crystal  space group  case  functional  remark  change in volume [%]
MgSn3O4  P4mm  at 1 GPa  r2SCAN+D3(BJ)  -  -3.673
Ga₅InP₂Sb₄  P3m1  at 2 gigapascals  r²SCAN  -  -3.209
BiLa₃Se₂  P-3m1  at 0.5 gigapascals  r²SCAN  -  -0.763
BiOF  R-3m  at 6 gigapascals  HSE06  -  -6.170
Ge₃Si₄C₃  R3m  at 6 gigapascals  r²SCAN  -  -4.762
Mn₄Pt₃  R3  at 15 gigapascals  PBEsol  not the ground state; doubtful: the cells may be in different spin or electronic states, so their differences needn't come from the stated change  -15.66
ZrVS₂Se₂  P-3m1  at 3 gigapascals  rev-vdW-DF2  -  -7.071
ErRbS₂  R-3m  at 4 gigapascals  PBEsol  -  -7.315
Al₂Pd₅Y  I4/mmm  at 15 gigapascals  r²SCAN  -  -7.879
SnInCu  P4mm  at 4 gigapascals  PBEsol  -  -5.185
HfZrTi6Mn4  I4/mmm  at 20 GPa  r²SCAN  -  -10.94
monoclinic benzene (C₆H₆)  -  at 1.5 gigapascals  HSE06+D3  doubtful: two programs disagree under rVV10  -11.18
TaV7  I4/mmm  at 12 GPa  r²SCAN  -  -5.526
Ni₂CoRuSi₈  R-3m  at 6 gigapascals  r²SCAN  -  -3.005
ordered Zr₀.₅Ti₀.₅SnSe  P4mm  at 1 gigapascals  r²SCAN  -  -1.000
NiPdCo₂Fe₄  P4mm  at 4 gigapascals  PBEsol  -  -1.791
Cr₄W₄Ta  I4/mmm  at 3 gigapascals  r²SCAN  -  -1.034
C₁₈H₁₀Te₄  P-1  at 3 gigapascals  r2SCAN+D3(BJ)  -  -14.25
VTe₂  P6₃mc  at 0.5 gigapascals  rev-vdW-DF2  -  -1.582
Co₂ScC  P6₂22  at 10 gigapascals  r²SCAN  -  -4.294
ZrHf₂N₂  R3m  at 5 gigapascals  r²SCAN  -  -2.179
Ag₈Ta  I4/mmm  at 6 gigapascals  r²SCAN  -  -4.607
Eu3SnZnTe5  R3m  at 1 GPa  PBEsol  -  -2.225
AlGa₄In₂P₇  R3m  at 1.5 gigapascals  HSE06  -  -1.792
CoIrLu₂  P4/mmm  at 10 gigapascals  r²SCAN  -  -6.639
Ir2Co7Ni  P3m1  at 20 GPa  PBEsol  -  -6.736
Sn₃Cu₃Pd₄Ni₂  P3m1  at 4 gigapascals  r²SCAN  -  -2.390
Mg4Zn3O7  R-3m  at 2 GPa  r²SCAN  -  -1.083
ordered Mg₀.₅Cd₀.₅CoNiIn  P-4m2  at 6 gigapascals  PBEsol  -  -4.035
AlIr₃  I4/mcm  at 10 gigapascals  r²SCAN  -  -3.022
Hf₆NO  R-3  at 6 gigapascals  r²SCAN  -  -3.465
TiSnSe₄  P-42c  at 4.5 gigapascals  r²SCAN  -  -14.06